Simulation summary

When YScO4 [Cm] (+1% biaxial strain in the (001) plane, other dimensions held) is calculated with HSE06+BSE, the binding energy of the first direct exciton is 1.105 eV, the first bright exciton energy EX is 4.294 eV and the n_BSE(589 nm) is 2.118.
We ran HSE06+BSE on cubic Xe [Fm-3m, no. 225] and found that its binding energy of the first direct exciton is 1.550 eV, its first bright exciton energy EX is 5.833 eV and its n_BSE(589 nm) is 1.604. Measurements on Xe (solid, Fm-3m) find an exciton binding energy of 1 eV (single crystal, n=1 Frenkel exciton) and a refractive index of 1.49 (at 488 nm, 60 K).